formula	symmetry	system	theory	result
Ni₄Cu₃	I4/mmm	-	MS-B86bl	density of states within about 0.2 eV of the Fermi energy 0.786 states/eV per atom; spin polarization near the Fermi level -54.61 %; largest local spin magnetic moment μ_spin 0.536 μ_B
CoPtSi	P4/nmm	-1.5% uniaxial strain parallel to [001]	DFT (r2SCAN)	density of states within about 0.2 eV of the Fermi energy 0.655 states/eV per atom; elastic strain energy 2.184 meV atom⁻¹; uniaxial stress (tension positive) -3.686 GPa